Computed values

formula & space group & case & method & remark & result \\
\hline
α-aluminium fluoride & - & neutral Al interstitial ($\mathrm{Al_{i}}$), 32-atom cell & DFT-PBE & - & net spin moment of the cell 1 μB; largest spin moment on one atom 0.121 μB \\
ordered Mg$_{0.5}$Zn$_{0.5}$O & Cm, No. 8 & N replacing O ($\mathrm{N_{O}}$) (site 5 of 6), 16.7% N & WC & - & net spin moment of the cell 1 μB; largest spin moment on one atom 0.288 μB \\
MgZn2O3 & P21 & neutral Mg vacancy, 24-atom cell & DFT-PBE & - & net spin moment of the cell 1.998 μB; largest spin moment on one atom 0.336 μB \\
ordered LiTa$_{0.5}$Nb$_{0.5}$O$_3$ & R$\bar{3}$, No. 148 & Hf replacing Nb ($\mathrm{Hf_{Nb}}$), 1 in 4 & DFT-PBEsol & doubtful: the moment doesn't fit the electron count, so bands are partly filled on this k-mesh & net spin moment of the cell 0.528 μB; largest spin moment on one atom 0.018 μB \\
Hf3ZrO8 & Pmm2 & N substituting for O (site 3 of 6), 12.5% N & DFT (r2SCAN) & doubtful & net spin moment of the cell 1 μB; largest spin moment on one atom 0.512 μB \\
sodium magnesium vanadium oxide (NaMgVO$_4$) & Cmcm, No. 63 & neutral vanadium vacancy ($\mathrm{Vac_{V}}$), 28-atom cell & DFT-PBEsol & doubtful: the cell, or its vacuum, may be too small for this result & net spin moment of the cell 1 μB; largest spin moment on one atom 0.304 μB \\
Ge3Hf3N8 & P-6 & Al substituting for Ge, 1 in 6 & DFT-PBE & doubtful & net spin moment of the cell 0.975 μB \\
ordered Cd$_{0.6}$Hg$_{0.4}$S & R3m, No. 160 & neutral Cd vacancy ($\mathrm{V_{Cd}}$) (site 3 of 3), 30-atom cell & DFT-PBEsol & doubtful & net spin moment of the cell 0.305 μB; largest spin moment on one atom 0.046 μB \\
InGaAl4N6 & #156 & neutral point defect V_N (site 1 of 6), 36-atom cell & LAK & doubtful & net spin moment of the cell 1 μB \\
F$_2$HfS & P4/mmm, No. 123 & neutral F vacancy ($\mathrm{V_{F}}$), 32-atom cell & DFT-PBEsol & - & net spin moment of the cell 1 μB; largest spin moment on one atom 0.071 μB \\
tetragonal tungsten(VI) oxide & P4/nmm, No. 129 & neutral W interstitial ($\mathrm{W_{i}}$), 32-atom cell & DFT-PBE & doubtful: the moment doesn't fit the electron count, so bands are partly filled on this k-mesh & net spin moment of the cell 2.128 μB; largest spin moment on one atom 1.906 μB \\
indium gallium aluminum antimonide (InGa$_4$AlSb$_6$) & P3m1, No. 156 & neutral Sb-on-Ga antisite defect ($\mathrm{Sb_{Ga}}$) (site 4 of 4), 36-atom cell & DFT-PBE & doubtful & net spin moment of the cell 0.445 μB; largest spin moment on one atom 0.037 μB \\
cesium rubidium tin iodide (CsRbSnI$_6$) & F$\bar{4}$3m, No. 216 & Sb replacing Sn ($\mathrm{Sb_{Sn}}$), 1 in 4 & DFT-PBEsol & doubtful: the moment doesn't fit the electron count, so bands are partly filled on this k-mesh & net spin moment of the cell 0.575 μB; largest spin moment on one atom 0.060 μB \\
niobium vanadium oxide (NbVO$_5$) & P1, No. 1 & neutral O vacancy ($\mathrm{Vac_{O}}$) (next to 1 Nb and 2 V), 28-atom cell & revPBE & - & net spin moment of the cell 2 μB; largest spin moment on one atom 0.800 μB \\
LaY2LuO6 & P3m1 & Sn substituting for Lu, 1 in 4 & vdW-DF & doubtful & net spin moment of the cell 1 μB; largest spin moment on one atom 0.341 μB \\
Ge$_2$SbScTe$_5$ & P3m1, No. 156 & neutral Te-on-Ge antisite defect ($\mathrm{Te_{Ge}}$) (site 1 of 2), 36-atom cell & DFT (LDA) & doubtful: the moment doesn't fit the electron count, so bands are partly filled on this k-mesh & net spin moment of the cell 1.323 μB; largest spin moment on one atom 0.473 μB \\
AsO$_7$VZn$_2$ & Cm, No. 8 & N replacing O ($\mathrm{N_{O}}$) (site 3 of 5), 1 in 21 & DFT-PBE & - & net spin moment of the cell 1 μB; largest spin moment on one atom 0.843 μB \\
ordered SnS$_{1.25}$Se$_{0.75}$ & P3m1, No. 156 & Br replacing Se ($\mathrm{Br_{Se}}$) (site 3 of 3), 11.1% Br & PBE+D3(BJ) & doubtful & net spin moment of the cell 0.183 μB; largest spin moment on one atom 0.010 μB \\
layered Li$_2$MnO$_3$ & C2/m, No. 12 & N replacing O ($\mathrm{N_{O}}$) (site 2 of 2), 1 in 18 & PBEsol+U & - & net spin moment of the cell 1 μB; largest spin moment on one atom 2.840 μB \\
ordered MgGe$_{0.5}$Si$_{0.5}$O$_3$ & R3, No. 146 & neutral Mg vacancy ($\mathrm{V_{Mg}}$) (site 1 of 2), 40-atom cell & LAK & - & net spin moment of the cell 2 μB; largest spin moment on one atom 0.306 μB \\
GaAlP2 & I-42d & neutral P-on-Ga antisite, 32-atom cell & DFT (LDA) & doubtful & net spin moment of the cell 0.000 μB \\
lithium iridium rhenium oxide (Li$_2$IrReO$_6$) & R3, No. 146 & neutral Li interstitial ($\mathrm{Li_{i}}$), 40-atom cell & RPBE & doubtful & net spin moment of the cell 0.076 μB; largest spin moment on one atom 0.014 μB \\
ZnCo2S4 & Fd-3m & neutral Co interstitial, 28-atom cell & revPBE & doubtful: the moment doesn't fit the electron count, so bands are partly filled on this k-mesh & net spin moment of the cell 0.627 μB; largest spin moment on one atom 0.366 μB \\
In5SiGa2Te2Se6 & P3m1 & close pair & r2SCAN+D4 & - & net spin moment of the cell 0.039 μB; largest spin moment on one atom 0.007 μB \\